Simulation summary

PBEsol+SOC predicts that CoNi4Cu3 (No. 10) has an electronic density of states near the Fermi level (within about 0.2 eV) of 1.143 states/eV per atom, a largest on-site spin moment of 1.689 μ_B and a maximum absolute local orbital moment of 0.090 μ_B.

PBEsol gives Ba2RuPbS6 (No. 123) a magnetic moment of 0.30 μB per atom.

PBEsol predicts that alpha-WB (I41/amd) (+1.5% uniaxial strain along [100]) has an optical reflectivity at a wavelength of 589 nm of 63.51 %, a RI at 589 nm of 3.683, a k at 589 nm of 4.295, a RI at 193 nm of 2.191 and a k at 193 nm of 2.595.

PBEsol predicts that CdTiSeO6 (No. 163) (lattice fixed to that of CdTiTeO6) has a direction-averaged hole mass mh (harmonic mean) of 1.788 m₀.

PET-OMat-S (machine-learned potential) gives Pb2GeZnTe4 (Cmmm) an incompressibility of 32 GPa.

rVV10+U gives Gd2Rh3Al (No. 166) (at 2.5 GPa) an electronic density of states near the Fermi level (within about 0.2 eV) of 0.464 states/eV per atom, a spin polarization around the Fermi energy of 12.76 % and a largest on-site spin moment of 7.135 μ_B.

SevenNet-l3i5 (machine-learned potential) predicts that Ca2Ti2O5 (No. 123) has a wavenumber of the lowest-lying optical phonon at the Brillouin zone centre (negative if imaginary) of -71.84 cm⁻¹.

SevenNet-0 (machine-learned potential) predicts that SmCo2P2 (I4/mmm) (+0.8% uniaxial strain along [001]) has an atomic volume of 14.5 Å3/atom.

r2SCAN+rVV10 predicts that CdPbHg4Se2Te4 (C2) has a direction-averaged hole mass mh (harmonic mean) of 0.538 m₀.

r2SCAN gives LiHfIrGe (No. 216) a formation energy from the elements of -0.80 eV atom⁻¹.

MS0 gives Fe2Co3PdNi2 (No. 65) a magnetic moment of 1.63 μB per atom.

PBEsol predicts that TiV3In2Si2 (No. 156) has an electronic density of states near the Fermi level (within about 0.2 eV) of 0.768 states/eV per atom, a spin polarization around the Fermi energy of 2.12 % and a largest on-site spin moment of 0.060 μ_B.

LMBJ predicts that TlInP2S6 (No. 4) has a theoretical Eg (direct) of 2.946 eV.

LAK predicts that Na2MoOCl5 (No. 107) (remark: doubtful: it includes the strain energy of another functional's geometry) has a formation energy from the elements of -1.69 eV atom⁻¹.

B3LYP predicts that Ag3TiF7 (Cm) has a theoretical Eg (direct) of 3.457 eV.

rSCAN gives Sc2RuPd (No. 225) (remark: doubtful: it includes the strain energy of another functional's geometry) a formation energy from the elements of -0.82 eV atom⁻¹.

optB88-vdW gives Ag4Sn (No. 12) (remark: doubtful: it includes the strain energy of another functional's geometry) a formation energy from the elements of 0.07 eV atom⁻¹.

PBEsol gives In4SnSe4 (Pa-3) a direction-averaged hole mass mh (harmonic mean) of 0.298 m₀.

PBEsol predicts that PuRu3B2 (No. 191) has a cell parameter a of 5.488 Å, a unit-cell edge length c of 2.924 Å, a crystal density of 12.39 g/cm3 and an average distance from each atom to its closest neighbor of 2.284 Å.

r2SCAN gives BaVSe2H (P4/mmm) (remark: not the ground state) a theoretical energy gap of 0.00 eV.

MACE-MPA-0 (machine-learned potential) gives TiNbPd4 (C2/m) (on the lattice of TiVPd4) a Voigt–Reuss–Hill shear modulus of 73.68 GPa, an isotropic Young's modulus in the Voigt–Reuss–Hill (VRH) scheme of 198.7 GPa, a polycrystalline Poisson's ratio ν (Hill average) of 0.348, a vL (polycrystal) of 5.506 km/s, a polycrystalline transverse sound velocity of 2.657 km/s and a ΘD (elastic) of 360.4 K.

MACE-MPA-0 (machine-learned potential) predicts that Co3Pt2Si5 (No. 12) has an atomic volume of 12.7 Å3/atom.

PBEsol predicts that GdAgSe2 (No. 109) (at 3 GPa) has a magnetic moment of 1.75 μB per atom.

HSE06 gives ScAgS2 (No. 156) an atomic volume of 21.0 Å3/atom.